With r2SCAN+rVV10, we obtain for polar orthorhombic (Pca21) Hf0.5Zr0.5O2 with Se on 6.25% of the anion sites (zero external stress, one special quasi-random Hf16Zr16O60Se4 cell, domain-wall-free switching with interchange of the spacer and polar layers) a mean anion displacement between the two polarization states, relative to the cations of 0.576 Å and an average effective charge carried by an anion during switching of -1.96 e.
Calculations on polar o-ZrO2 co-doped on the cation sublattice with La (6.25%) and Nb (6.25%) ((001) layer under equibiaxial strain of 0%, one Zr28La2Nb2O64 special quasi-random cell, domain-wall-free polarization reversal through the tetragonal phase) with r2SCAN+rVV10 yield a mean anion displacement between the two polarization states, relative to the cations of 0.553 Å and an average effective charge carried by an anion during switching of -1.98 e.
Calculations on Ge-doped polar orthorhombic Hf0.25Zr0.75O2 (Pca2₁) with Ge on 3.12% of cation sites (zero external stress, one special quasi-random Zr24Hf7GeO64 cell, domain-wall-free switching with interchange of the spacer and polar layers) with r2SCAN+rVV10 yield a mean anion displacement between the two polarization states, relative to the cations of 0.529 Å and an average effective charge carried by an anion during switching of -1.95 e.
Calculations on polar orthorhombic (Pca21) HfO2 with N on 3.12% of the anion sites and compensating vacancies on 1.56% of the O sites ((111) orientation, 0% equibiaxial strain, Hf32O61N2 simulation cell, homogeneous P reversal via Pbcm, O traversing the metal-ion planes) with r2SCAN+rVV10 yield a mean anion displacement between the two polarization states, relative to the cations of 0.700 Å and an average effective charge carried by an anion during switching of -2.04 e.
Calculations on (Be, Ge)-codoped w-GaN with Be on 12.5% and Ge on 12.5% of cation sites (zero pressure, single Ga36Be6Ge6N48 SQS realization, uniform (no nucleation or domain walls) switching through the layered hexagonal structure) with r2SCAN+rVV10 yield a mean anion displacement between the two polarization states, relative to the cations of 1.252 Å and an average effective charge carried by an anion during switching of -2.98 e.
With r2SCAN+rVV10, we obtain for polar orthorhombic (Pca21) HfO2 with uncompensated vacancies on 1.56% of the O sites ((001) film at 0% biaxial strain, Hf32O63 cell, uniform polarization reversal through the tetragonal structure) a mean anion displacement between the two polarization states, relative to the cations of 0.588 Å and an average effective charge carried by an anion during switching of -1.95 e.
With r2SCAN+rVV10, we obtain for hexagonal wurtzite Al0.75Sc0.25N with 2.08% anion-site As doping (zero pressure, single Al36Sc12N47As SQS realization, uniform (no nucleation or domain walls) switching through the layered hexagonal structure) a mean anion displacement between the two polarization states, relative to the cations of 1.075 Å and an average effective charge carried by an anion during switching of -3.00 e.
With r2SCAN+rVV10, we obtain for polar o-HfO2 co-doped on the cation sublattice with La (6.25%) and Ta (6.25%) (film orientation (001), biaxial strain -2%, one Hf28La2Ta2O64 SQS, switching path: uniform, polar ↔ spacer layer swap) a mean anion displacement between the two polarization states, relative to the cations of 0.588 Å and an average effective charge carried by an anion during switching of -2.03 e.
With r2SCAN+rVV10, we obtain for polar o-Hf0.5Zr0.5O2 with 6.25% of the cations replaced by Ca and 3.12% of the O sites left vacant as compensation (film orientation (111), biaxial strain +2%, one Hf15Zr15Ca2O62 SQS, switching path: uniform, polar ↔ spacer layer swap) a mean anion displacement between the two polarization states, relative to the cations of 0.428 Å and an average effective charge carried by an anion during switching of -1.98 e.
Calculations on Hf0.5Zr0.5O2 in the polar orthorhombic phase (space group Pca2_1, No. 29) with uncompensated V_O on 3.12% of O sites (film orientation (111), biaxial strain +2%, one Hf16Zr16O62 SQS, switching path: uniform, polar ↔ spacer layer swap) with r2SCAN+rVV10 yield a mean anion displacement between the two polarization states, relative to the cations of 0.542 Å and an average effective charge carried by an anion during switching of -2.01 e.
Calculations on (Be, Zr)-codoped w-AlN with Be on 8.33% and Zr on 8.33% of cation sites (zero pressure, single Al40Be4Zr4N48 SQS realization, uniform (no nucleation or domain walls) switching through the layered hexagonal structure) with r2SCAN+rVV10 yield a mean anion displacement between the two polarization states, relative to the cations of 1.125 Å and an average effective charge carried by an anion during switching of -2.96 e.
Calculations on polar o-Hf0.5Zr0.5O2 with 3.12% of the cations replaced by Sr and 1.56% of the O sites left vacant as compensation ((111) film, +3% biaxial strain, Zr16Hf15SrO63 SQS cell, homogeneous polarization switching via Pbcm with O crossing the cation planes) with r2SCAN+rVV10 yield a mean anion displacement between the two polarization states, relative to the cations of 0.798 Å and an average effective charge carried by an anion during switching of -2.03 e.